Crystal, Symmetry, Theory, Result
Hf4Si3As5, P-42m, r2SCAN meta-GGA, formation energy -0.8 eV atom⁻¹
strontium mercury sulfide SrHgS2, "Pnma, orthorhombic", HSE06 hybrid DFT, computed energy gap 3.1 eV
Cu2MgHfO4, Pnnm, r2SCAN meta-GGA, ρ_calc 6.55 g/cm3; energy relative to competing phases 57 meV atom⁻¹; cohesive energy 5.71 eV atom⁻¹
intermetallic RbSrMg2Sn2, "P4/nmm, tetragonal", r2SCAN+rVV10, formation energy -0.5 eV atom⁻¹